CaTi2O4-type Cr2MgO4 by r2SCAN+U => electron effective mass along the a axis 1.5 mₑ, electron effective mass along b 5.2 mₑ, effective electron mass in the c direction 5.2 mₑ